The (11-20) surface of wurtzite AlP in P63mc (ending in AlP over AlP, from the bulk band edges) was studied in HSE06, where its ionization potential equals 6.06 eV.